Simulation summary

Calculations on PaBi (#166) with r²SCAN yield a net spin moment of 0.00 μB per atom. With r²SCAN, we obtain for wurtsalt ZnZrN2 a net spin moment of 0.00 μB per atom. Calculations on Cs4SnSiP4 (#23) with r2SCAN+rVV10 yield a net spin moment of 0.00 μB per atom. With r2SCAN+rVV10, we obtain for WNSCl (#5) a net spin moment of 0.00 μB per atom. Calculations on NaMg4GaP4 (#12) with LAK yield a net spin moment of 0.00 μB per atom. Calculations on SbOBr (#62) with r2SCAN+D3 yield a net spin moment of 0.00 μB per atom. With r2SCAN+rVV10, we obtain for Sn2(BF4)IF2 (#1) a net spin moment of 0.00 μB per atom. With r²SCAN, we obtain for CsTiOF3 (P31m) a net spin moment of 0.00 μB per atom. With HSE, we obtain for PbGeO3 (Pm-3m) a net spin moment of 0.00 μB per atom. Calculations on La2NiN2 (#139) with r2SCAN+rVV10 yield a net spin moment of 0.00 μB per atom. With r²SCAN, we obtain for ThSbAs (#129) a net spin moment of 0.00 μB per atom. With r2SCAN+rVV10, we obtain for YAsTe (P4/nmm) a net spin moment of 0.00 μB per atom.